formula; space group; system; method; remark; near-Fermi-level density of states (DOS, window half-width ≈ 0.2 eV) [states/eV per atom]
hcp tin; P63/mmc; (10-10)-oriented surface, 11.7 Å thick layer; DFT-HSE06; doubtful; 0.532
Ti3RuZn2; -; thin film exposing the (101) face, ~9 Å thick ({310} of the parent cubic lattice); DFT-r2SCAN; -; 0.800